First-principles data

Crystal, Space group, Functional, Remark, Maximum zone-center phonon frequency (no LO-TO splitting) [cm^-1]
AgNiSn2, "P-3m1, #164", DFT (PBEsol), without LO-TO splitting, 217
MgZnSe2, "P3m1, #156", DFT (PBEsol), without LO-TO splitting, 292